Compound & System & Functional & Remark & Energy stored in the relaxed damage [eV] \\
\hline
Si$_{3}$N$_{4}$ & N PKA, β-Si3N4 structure, off the threefold axes, bonded to 3 Si, 182-atom cell at 0 K, kicked about 3° off [10-10], 74° from pointing at a bonded neighbour, on a line that passes 0.2 Å from the N atom 4.2 Å ahead, one trajectory after a recoil of 20.6 eV & r²SCAN & not checked against measurements & 10.32 \\